First-principles data

Within rev-vdW-DF2, Ti(N(CH3)2)2Cl2 adsorbed on Al-terminated Al3Ti(110) precovered with 7.1 CH3 per nm² (in-plane cell area 1.4 nm²) (remark: an adsorbed state may be short-lived; the layer has a lower arrangement that the search missed; the layer is metastable) is found to have a d_max(Ti-N) within the adsorbate of 1.88 angstrom, a d_max(C-N) within the adsorbate of 1.46 angstrom and a Ti-Cl bond length of the adsorbed species of 2.25 angstrom.